Calculated properties

[r²SCAN] Si, complex formed by nitrogen on a lattice site and germanium on a lattice site (N_Si–Ge_Si), charge 0, C3v symmetry, local vibrational mode: the only one, 2-fold degenerate: mode kinetic energy fraction on the defect N = 0.78, kinetic energy fraction of the mode localised on the largest contributor of the 3 Si neighbours at 1.85 Å from the defect N = 0.07, fraction of the mode's kinetic energy on a Si atom 1.85 Å from the defect's N atom (2nd largest fraction among 3 such atoms) = 0.07, 3rd highest kinetic energy distribution (KED) fraction among the 3 silicon atoms 1.85 Å from the defect's nitrogen = 0.07
[LAK on r²SCAN geometries] amorphous In-Ga-Zn oxide (In:Ga:Zn = 1:3:2), Ga atom (bonded to 4 O; 3.91 Å from the defect) at an O vacancy (charge +2; the missing O was bonded to 2 In and 2 Zn; nearest metals In at 2.0 Å, In at 2.2 Å, Zn at 2.7 Å, Zn at 3.2 Å and Zn at 3.7 Å) (remark: such values missed their lab check; a learned potential made the glass): ⁷¹Ga quadrupolar coupling constant C_Q = 14.5 MHz
[RPBE ΔSCF on r²SCAN+rVV10 geometries] clean Mo(110), surface Mo atom (bonded to 10 Mo, and to W and Cl of the adsorbate; level with the adsorbate-free surface's top heavy atom; one of 2 alike) beside the adsorbed product of the step WCl5 → WCl4* + Cl*, coverage 0.89 × 10¹⁴ cm⁻² (remark: its lab check passed, but had no case like this; the product may have lower forms): Mo 3d5/2 binding energy (referenced to the Fermi level, calibrated to one measured line) = 227.67 eV, Mo 3d5/2 relative binding energy (substrate line set to zero) = -0.23 eV
[r²SCAN with a full core hole] amorphous In-Zn oxide (In:Zn = 1:1), O atom (neighbours Zn at 1.93 Å (which has 4 O), In at 2.08 Å (5 O), Zn at 2.12 Å (4 O), In at 2.24 Å (6 O); 2.93 Å from the defect) at an O vacancy (charge +2; the missing O was bonded to 1 In and 3 Zn; nearest metals Zn at 2.3 Å, Zn at 2.3 Å, Zn at 2.5 Å, In at 2.5 Å and Zn at 3.0 Å), 1 eV broadening, energy scale calibrated to ZnO's measured peak (remark: such values missed their lab check; a learned potential made the glass): X-ray absorption onset E_onset at the O K edge (0.25 Mb criterion) = 531.39 eV, center of gravity of the O K-edge absorption from 528 to 548 eV = 538.61 eV, photon energy of the 1st of 3 absorption maxima at the oxygen K edge = 534.4 eV, energy position of oxygen K-edge XANES peak 2 of 3 = 537.6 eV, energy of the 3rd of 3 absorption maxima at the oxygen K edge = 541.4 eV
[B2GP-PLYP-D3(BJ)//ωB97X-D3(BJ)] electron-induced heterolytic cleavage AlH(NCO) → Al(NCO)⁺ + H⁻ in the gas phase (remark: not checked against measurements): thermodynamic threshold energy at 0 K = 10.05 eV
[HSE06] beta-Ga2O3, complex formed by an oxygen interstitial and an oxygen interstitial (O_i–O_i), charge -1, spin 1/2, about Ci symmetry, nucleus: Ga with 6 O at 1.92 to 2.08 Å, 4.4 Å from the atom with the most spin, mean of 2 alike (remark: this charge is never the stable one; the isotropic part lacks core polarization): Fermi contact term for ⁶⁹Ga = 5.68 MHz, ⁶⁹Ga anisotropic hyperfine parameter b (A∥ = a + 2b) = 0.98 MHz
[PBEsol] zinc- and tantalum-codoped wurtzite GaN, with 4.17% and 2.08% of cation sites occupied, respectively, relaxed lattice parameters and positions (zero stress), one Ga45Zn2TaN48 SQS, no configurational averaging (remark: not checked against measurements): k_t² = 1.6 %
[BEEF-vdW on rescaled rev-vdW-DF2 geometries] atomic O on the Si-terminated C54-TiSi2(111) surface, axes a < b < c, 1.5 O atoms/nm², most stable site (remark: the same calculation in rev-vdW-DF2 missed its lab check on pure metals; the clean surface is partly reconstructed): oxygen chemisorption energy (gas reference: H2O minus H2, exothermic negative) = -1.07 eV
[r²SCAN ΔSCF on r²SCAN+rVV10 geometries] clean Ge(100)-p(2×2) with buckled dimers, N atom (in N2, which has no bond to the surface; bonded to N; one of 2 alike) of reacted N2O (split into N2 (with no bond to the surface) and O (on Ge)), coverage 0.78 × 10¹⁴ cm⁻² (remark: other products may be lower; less sure, as electrons probably drifted into a level that the hole pulls down; a charge-transfer final state, so the main line may lie higher): binding energy E_b of the nitrogen 1s level with respect to the vacuum level of the surface without adsorbates (calibrated to one measured line) = 405.62 eV
[RPBE at r²SCAN's lattice] alpha-Al2O3 (R-3c, No. 167), carbon atom occupying an aluminum lattice site (C_Al), charge state +1, C3 symmetry: mean C–O distance (defect C to 3 O neighbours) = 1.306 Å
[DD-RSH-CAM] GaP, interstitial zinc atom (Zn_i) (remark: a lower state may be missing; the guest may have taken a host atom's site; this method missed its lab check): transition level (0/2+) above E_v = 1.40 eV, transition level (0/2+) below E_c = 0.92 eV
[HSE06] wurtzite Al0.83Sc0.17N with Ga on 16.7% of the cation sites, stress-free, one quasi-random Al32Sc8Ga8N48 cell (remark: the same calculation in r2SCAN+rVV10 missed its lab check): k_t² = 10.0 %
[ωB97M-V//ωB97X-D3(BJ)] gaseous MoF, name: molybdenum monofluoride: Mo 5s weight in the hole orbital created by vertical ionization = 62 %, Mo 4d weight in the hole orbital created by vertical ionization = 30 %, fraction of the orbital vacated by vertical ionization not spanned by the occupied free-atom shells = 6 %, r_rms of the orbital vacated on vertical ionisation = 1.7 Å
[PBEsol ΔSCF on r²SCAN+rVV10 geometries] bare (010) surface of NiSi (space group Pnma, b < a and b < c), surface Ni atom (bonded to H and 4 Si, and to Si of the adsorbate; 0.1 Å above the adsorbate-free surface's top heavy atom) beside reacted SiH3Cl (split into SiH3 (on Ni and Si) and Cl (on Si)), coverage 0.89 × 10¹⁴ cm⁻² (remark: its lab check passed, but had no case like this; the thin slab distorts; the surface is metastable, as it has a lower form; other products may be lower): Ni 2p3/2 relative binding energy (substrate line set to zero) = -0.43 eV
[transition-state theory on optB88-vdW//r²SCAN+rVV10] clean W(110), reaction HCOOH → CHO2* + H* (by C-H scission), 10 Pa gas pressure, 1.13 nm² cell (remark: r2SCAN+rVV10 missed its lab check on sticking probabilities): activation energy of the reaction from the adsorbed state, from the local Arrhenius slope at 250 °C = 0.49 eV, log10 of the first-order rate constant for reaction of the adsorbed species, in s⁻¹, at 250 °C = 9.1, lg(k_rev/s⁻¹), T = 250 °C = 4.4, log10 of the reactive sticking probability at 250 °C = 0.0
[r²SCAN-D4//PBE0-D3(BJ)] the gas-phase reaction NbF4(NMe2) → NbF4 + NMe2 (remark: not checked against measurements): BDE at 298 K = 297.9 kJ mol⁻¹
[rev-vdW-DF2//r²SCAN+rVV10] nickel (111) surface, bare before adsorption, with 14.4 × 10¹⁴ Cl atoms/cm² adsorbed, cell area 0.62 nm² (remark: a rebuilt layer, which a real surface needn't reach; its electronic state is in doubt; r2SCAN+rVV10 missed its lab check on level shifts): surface work function = 6.22 eV, change in surface work function compared with the surface before modification = 0.88 eV
[r²SCAN] amorphous In-Ga-Zn oxide (In:Ga:Zn = 1:3:6), Zn atom (bonded to 4 O at 1.94 to 2.02 Å) (the higher in coupling of 2 such), defect-free, quenched sample 3 (remark: such values missed their lab check; a learned potential made the glass): C_Q (e²qQ/h) of ⁶⁷Zn = -15.8 MHz, quadrupole asymmetry parameter η = 0.64
[ωB97M-V/SMD//B3LYP-D4] second transition state in the aqueous cleavage of the Si-N bond of Si(NHSiH3)(NH2)2-NHSiH3 (a cluster model of silicon nitride) by water, 3 further explicit waters, in pure water, associative path; at this point: H transfer: Wiberg bond order between the central Si and the leaving N = 0.50, intrinsic atomic orbital (IAO) charge on the Si center = 1.73 e, IAO charge on the leaving N = -1.03 e
[r²SCAN ΔSCF] zinc-blende BAs, antimony atom occupying a boron lattice site (Sb_B), charge 0, atom: As with 3 B at 2.03 to 2.05 Å and 1 Sb at 2.51 Å, 2.5 Å from the defect (remark: such values missed their lab check; less sure, as charge may have moved towards the hole): As 3d core-level shift (CLS) referenced to the ideal bulk crystal = -0.14 eV, screening contribution to the As 3d binding-energy shift with respect to the pristine crystal = -0.35 eV
[r²SCAN-D4//ωB97X-D3(BJ)] gaseous Rh(OH), name: hydroxorhodium (remark: the singlet is spin-contaminated, so the true gap is probably about twice this): E(singlet) − E(triplet) = 0.27 eV
[HSE06] AlAs, palladium atom occupying an aluminum lattice site (Pd_Al), each chemical potential set to the energy per atom of the pure element (remark: a hybrid suits this metal reservoir poorly; not checked against measurements): defect formation enthalpy with the Fermi energy at midgap = 2.42 eV, ground-state defect charge for E_F − E_V = E_g/2 = -1 e, defect formation energy of the +1 charge state for E_F at the valence band edge = 2.15 eV, defect formation energy of the 0 charge state for E_F at the valence band edge = 2.65 eV, defect formation energy of the -1 charge state for E_F at the valence band edge = 3.46 eV, defect formation energy of the -2 charge state for E_F at the valence band edge = 5.17 eV
[r²SCAN] low-density amorphous InGaZnO4 (5.24 g/cm³), Ga atom (bonded to 5 O; 3.73 Å from the defect) at an O vacancy holding two H (charge 0; as two H on metals; the missing O was bonded to 2 In and 2 Zn; nearest metals In at 1.9 Å, In at 2.2 Å, Zn at 2.3 Å, Zn at 2.3 Å and Ga at 3.4 Å) (remark: such values missed their lab check; a learned potential made the glass): ⁷¹Ga quadrupolar coupling constant C_Q = -15.0 MHz, quadrupole asymmetry parameter η = 0.60
[r²SCAN+rVV10] polar orthorhombic HfO2 (space group 29) with cation-site B at 6.25% and compensating O vacancies on 1.56% of the O sublattice, relaxed lattice parameters and positions (zero stress), one Hf30B2O63 SQS, no configurational averaging: effective coordination number around B = 3.0, d_mean(B), bond length = 1.389 Å, effective coordination number around Hf = 6.6, d_mean(Hf), bond length = 2.125 Å, effective coordination number around O = 3.1, d_mean(O), bond length = 2.052 Å